Computed values

Task: estimate the DFT-PBEsol result for CuTa5 (space group C2/m).
Answer: elastic Debye temperature 263.0 K

Q: What does DFT-PBEsol give for IrSc5 (space group C2/m)?
A: The elastic Debye temperature is 316.2 K.

Task: estimate the SOGGA result for YLiS2 (space group P-3m1).
Answer: elastic Debye temperature 367.6 K

Task: estimate the PET-OMAD-S (machine-learned potential) result for Pt2MoW (space group I4/mmm).
Answer: elastic Debye temperature 387.8 K